First-principles data

When monoclinic TiGeSiO6 (P2, #3) (-2% biaxial strain in the (001) plane) is calculated with MACE-MPA-0 (machine-learned potential), the energy relative to the unstrained cell is 5.427 meV/atom and the mean in-plane stress, positive in tension is -2.568 GPa.

When monoclinic FeCd13 (C2/m, #12) (+3% uniaxial strain along [010]) is calculated with PET-OMat-S (machine-learned potential), the energy relative to the unstrained cell is 1.262 meV/atom and the uniaxial stress, positive in tension is 0.638 GPa.

We ran MACE-MPA-0 (machine-learned potential) on trigonal Mg4GeSiO8 (P3m1, #156) (-1.5% biaxial strain in the (0001) plane) and found that its energy relative to the unstrained cell is 3.352 meV/atom and its mean in-plane stress, positive in tension is -3.340 GPa.

When 3R graphite (carbon) (+1% biaxial strain in the (0001) plane) is calculated with GFN1-xTB (tight binding), the energy relative to the unstrained cell is 7.784 meV/atom and the mean in-plane stress, positive in tension is 14.24 GPa.

When cubic Cs2LiSbI6 (Fm-3m, #225) (+0.75% biaxial strain in the (001) plane) is calculated with DFT-PBEsol, the energy relative to the unstrained cell is 0.436 meV/atom and the mean in-plane stress, positive in tension is 0.221 GPa.

When beta-beryllium oxide (-2% biaxial strain in the (001) plane) is calculated with PBEsol+D3, the energy relative to the unstrained cell is 6.859 meV/atom and the mean in-plane stress, positive in tension is -8.040 GPa.

When tetragonal Bi2O2Se (bismuth oxyselenide) (I4/mmm, #139) (+1.5% uniaxial strain along [001]) is calculated with DFT-PBE, the energy relative to the unstrained cell is 1.125 meV/atom and the uniaxial stress, positive in tension is 1.494 GPa.

When tetragonal Li2InFeO4 (I-4m2, #119) (+2.4% shear strain between [100] and [001]) is calculated with SevenNet-0 (machine-learned potential), the energy relative to the unstrained cell is 1.221 meV/atom and the shear stress is 1.571 GPa.

We ran PET-OMat-S (machine-learned potential) on monoclinic In2GaAlN4 (Cm, #8) (+1.5% uniaxial strain along [100], other dimensions held) and found that its energy relative to the unstrained cell is 2.869 meV/atom and its uniaxial stress, positive in tension is 4.475 GPa.

When orthorhombic SrPtZn (Ima2, #46) (+1.6% biaxial strain in the (001) plane) is calculated with SevenNet-l3i5 (machine-learned potential), the energy relative to the unstrained cell is 3.124 meV/atom and the mean in-plane stress, positive in tension is 1.369 GPa.

When anatase titanium dioxide (+1.5% biaxial strain in the (001) plane) is calculated with rigid-ion Morse (force field), the energy relative to the unstrained cell is 4.809 meV/atom and the mean in-plane stress, positive in tension is 4.444 GPa.

When zinc-blende BeSe (F-43m) (-1% uniaxial strain along [110]) is calculated with DFT (LDA), the energy relative to the unstrained cell is 0.813 meV/atom and the uniaxial stress, positive in tension is -1.482 GPa.

When hexagonal TaNbC2 (P-6m2, #187) (+1.5% biaxial strain in the (10-10) plane) is calculated with PET-OMat-S (machine-learned potential), the energy relative to the unstrained cell is 8.438 meV/atom and the mean in-plane stress, positive in tension is 7.732 GPa.

We ran DFT-PBE on tetragonal Pt3Sb (I4/mmm, #139) (+0.75% shear strain between [100] and [001]) and found that its energy relative to the unstrained cell is 0.133 meV/atom and its shear stress is 0.330 GPa.

When trigonal CV2 (P-3m1, #164) (+2.25% biaxial strain in the (0001) plane) is calculated with MACE-MPA-0 (machine-learned potential), the energy relative to the unstrained cell is 12.58 meV/atom and the mean in-plane stress, positive in tension is 8.020 GPa.

We ran MACE-MPA-0 (machine-learned potential) on HfMoSi (Pnma) (+3.38% shear strain between [100] and [010]) and found that its energy relative to the unstrained cell is 8.076 meV/atom and its shear stress is 4.609 GPa.